Computed values

With HSE06+D3(BJ), we obtain for Pt4S2Se5Te [P3m1] (+1.5% biaxial strain in the (0001) plane) an electronic density of states near the Fermi level (within about 0.4 eV) of 0.205 states/eV per atom, an E(ε) − E(0) of 5.630 meV per atom and an avg. in-plane stress (+ = tension) of 3.241 GPa.

With rVV10, we obtain for H4SnP2F2 [#12] a calculated band gap of 0.8 eV.